FePd3 (#59), (100) surface, 4.4 Å thick
functional: GGA-PBE
surface energy: 1.43 J/m2

beta-elemental tin, (100) surface, 11.9 Å thick
functional: GGA-PBE
surface energy: 0.38 J/m2
observed: Sn (I41/amd): mean surface energy = 0.685 J/m² (solid-vapour, at the melting point)

anatase-type ZrO2 (I41/amd), (001) surface, 10.7 Å film
functional: GGA-PBEsol
surface energy: 1.22 J/m2
observed: ZrO2 (monoclinic, P21/c): mean surface energy = 3.4 J/m² (surface enthalpy, anhydrous surface, averaged over facets, calorimetry on nanoparticles)

wurtzite boron nitride, (11-20) surface, 7.7 Å thick
functional: CHGNet 0.3.0 (machine-learned potential)
surface energy: 1.23 J/m2

NiSi4Ti (#166), (11-20) surface, 7.3 Å thick
functional: GGA-PBE
surface energy: 1.40 J/m2

Al4CoRu (#166), (11-20) surface, 4.1 Å thick
functional: GGA-PBE
surface energy: 1.45 J/m2

MoNb (#65), (100) surface, 9.7 Å thick
functional: GGA-PBEsol
remark: doubtful: it includes the strain energy of another functional's geometry
surface energy: 3.38 J/m2

AlZr3 (#221), (111) surface, 7.6 Å thick
functional: GGA-PBE
surface energy: 1.73 J/m2

CrN3Sr3 (#176), (0001) surface, 10.5 Å thick
functional: GGA-PBE
remark: doubtful
surface energy: 0.61 J/m2

Cd2STe2Zn (#156), (11-20) surface, 8.6 Å thick
functional: GGA-PBEsol
surface energy: 0.28 J/m2

As3Hg2I (#15), (001) surface, 12.5 Å thick
functional: GGA-PBE
surface energy: 0.42 J/m2

titanium monosilicide (TiSi) (#65), (010) surface, 4.1 Å thick
functional: r2SCAN+rVV10
remark: doubtful: it includes the strain energy of another functional's geometry
surface energy: 1.26 J/m2

dipotassium sulfide (K2S) (#225), (111) surface, 4.3 Å thick
functional: LDA
surface energy: 0.29 J/m2

CsK3 (#123), (110) surface, 7.6 Å thick
functional: LDA
surface energy: 0.21 J/m2

C2MoSi (#186), (10-10) surface, 8.0 Å thick
functional: GGA-PBEsol
surface energy: 1.80 J/m2

CuSe2 (Pnnm), (100) surface, 7.4 Å film
functional: PET-OMat-S (machine-learned potential)
surface energy: 0.41 J/m2